SrPd2Sb (Pnma, #62), (010) surface plane, film 10.6 angstroms in thickness; GGA-PBEsol; DOS within ~0.2 eV of EF 0.341 states/eV per atom
RuOsTe2Se2 (C2, #5); r²SCAN; average volume per atom 21 Å³/atom